Calculated properties

We ran PBEsol on HSE06 geometries on an Y–Zr defect pair (Y_Al–Zr_Al) in wurtzite aluminum nitride (charge 0, spin 1/2, about Cs symmetry, nucleus: Al with 4 N at 1.87 to 1.93 Å, 3.0 Å from the atom with the most spin) and found that its quadrupole coupling eQVzz/h of ²⁷Al is -3.80 MHz and its net spin on the atom (in its Voronoi cell) is 0.018 electrons.